First-principles data

| Compound | Symmetry | Functional | Volume [A^3/atom] |
|---|---|---|---|
| PbTiMoO6 | P3 | r²SCANh | 13.8 |